Simulation summary

formula; symmetry; functional; E_f [eV atom⁻¹]
Sn4HgSe5; I4/mmm, #139; DFT-PBEsol; -0.38